First-principles data

wurtzite AlN [P63mc], Hf on Al's site next to Mg on Al's site, charge +1, spin 1/2, about Cs symmetry, nucleus: Al with 4 N at 1.89 to 1.90 Å, 2.85 Å from the atom with the most spin by DD-PBE0 on HSE06 geometries (remark: the isotropic part lacks core polarization) → isotropic ²⁷Al hyperfine coupling a 9.28 MHz, axial ²⁷Al hyperfine coupling b (A∥ = a + 2b) 0.44 MHz
alpha-Al2O3 [#167], complex of a Hf atom occupying an Al lattice site and a C atom occupying an Al lattice site, charge +1, spin 1/2, about C3 symmetry, nucleus: Al with 6 O at 1.82 to 2.14 Å, 3.19 Å from the atom with the most spin, mean of 3 alike by r2SCAN on HSE06 geometries (remark: this charge is never the stable one; the isotropic part lacks core polarization) → isotropic ²⁷Al hyperfine coupling a 13.1 MHz, axial ²⁷Al hyperfine coupling b (A∥ = a + 2b) 1.38 MHz
periclase (MgO), complex of a Mg vacancy and an Al atom occupying a Mg lattice site, charge +1, spin 1, about C2v symmetry, nucleus: Al with 6 O at 1.91 to 2.05 Å, part of the defect, 3.58 Å from the atom with the most spin by HSE06 (remark: the isotropic part lacks core polarization) → isotropic ²⁷Al hyperfine coupling a -0.89 MHz, axial ²⁷Al hyperfine coupling b (A∥ = a + 2b) 0.21 MHz